Calculated properties

orthorhombic Mo1 Nb1 S4 (#31) was studied in GGA-PBE, where its formation energy equals -0.71 eV per atom.

Within PBE+rVV10L, a (001) surface slab of Ni1 Si1 (approximately 14 Å thick, with Pd on the outermost Ni sites) is found to have a density of states within about 0.2 eV of the Fermi level of 0.333 states/eV per atom.

Within WC, Ag at the Cu position (site 1 of 5) in hexagonal Cu9 Ni1 (#187) (Ag doping level: 11.1%) is found to have a density of states within about 0.4 eV of the Fermi level of 0.471 states/eV per atom, a net spin moment of the cell of 0.092 μB and a largest spin moment on one atom of 0.107 μB.

Within LDA, a neutral Si monovacancy (site 7 of 9) in triclinic ordered Si₂.₂₅Ge₀.₇₅N₄ (#1) (28-atom supercell, elemental reference states) (remark: doubtful: it includes the strain energy of another functional's geometry) is found to have a formation energy of 12.38 eV.

Within GGA-PBE, neutral interstitial Tl in tetragonal I1 Tl1 (#139) ((001)-oriented, in-plane biaxial strain of +1%, supercell size 32 atoms) (remark: doubtful) is found to have a net spin moment of the cell of 0.200 μB and a largest spin moment on one atom of 0.025 μB.

Within GGA-PBEsol, the (112̄0) surface of hexagonal Ag1 Al3 (#187) (d_slab = 4.3 Å) (remark: doubtful) is found to have a density of states within about 0.2 eV of the Fermi level of 0.368 states/eV per atom.

Within LDA, tetragonal Al1 B1 Cu2 Se4 (#82) is found to have a formation energy of -0.37 eV per atom.

A neutral Pb monovacancy (next to 3 Br and 3 I) in trigonal ordered PbBr₀.₅I₁.₅ (#156) (24-atom host supercell) was studied in vdW-DF-cx (remark: doubtful: the moment doesn't fit the electron count, so bands are partly filled on this k-mesh), where its net spin moment of the cell equals 1.845 μB and its largest spin moment on one atom equals 0.180 μB.

Within PBE+D3, a nanosheet of monoclinic ordered SnS₁.₇₅Se₀.₂₅ (#8) (2L) (remark: doubtful) is found to have a mean electron effective mass of 0.39 electron masses.

Within r²SCAN, the (110) surface of sinoite (Si₂N₂O) (d_slab = 9.4 Å) is found to have an ionization potential of 6.91 eV.

Within GGA-PBE, trigonal Cu2 Ru1 Sc3 (#164) is found to have a longitudinal speed of sound in a polycrystal of 5.263 km/s, a transverse speed of sound in a polycrystal of 2.730 km/s and an elastic Debye temperature of 353.4 K.

rhombohedral Mg1 Ni1 O2 (#166) was studied in GGA-PBE, where its lattice constant a equals 3.012 Å and its lattice constant c equals 14.42 Å.

Within GGA-PBEsol, the (100) surface of orthorhombic As2 Ga1 In2 Sb1 (#44) (d_slab = 6.5 Å) is found to have an ionization potential of 4.89 eV.

Neutral antisite Se on the Ag sublattice in cubic Ag1 Se1 (#216) (32-atom cell, Se-rich growth conditions) was studied in PET-OMAD-S (machine-learned potential), where its formation energy equals 0.13 eV.

rhombohedral C2 Sc1 Ta1 (#166) was studied in PET-OMAD-S (machine-learned potential), where its shear modulus (Hill average) equals 169.2 GPa, its Young's modulus (Hill average) equals 406.0 GPa, its elastic constant C11 equals 455.4 GPa, its elastic constant C12 equals 105.6 GPa, its elastic constant C13 equals 121.5 GPa and its elastic constant C33 equals 419.6 GPa.

rhombohedral Al1 Ga1 N1 P1 (#160) was studied in GGA-PBE, where its lattice constant a equals 3.547 Å, its lattice constant c equals 17.54 Å, its density equals 3.694 g/cm³, its mean distance to the nearest neighbour equals 2.050 Å and its mean distance from P to its 4 nearest neighbours equals 2.299 Å.